Calculated properties

- Ti3NbC3 in Cmcm: r2SCAN meta-GGA density of states within about 0.4 eV of the Fermi level 0.360 states/eV per atom, shear modulus (Hill average) 141.6 GPa, Young's modulus (Hill average) 352.1 GPa, Poisson's ratio (Hill average) 0.243, longitudinal speed of sound in a polycrystal 8.683 km/s, transverse speed of sound in a polycrystal 5.056 km/s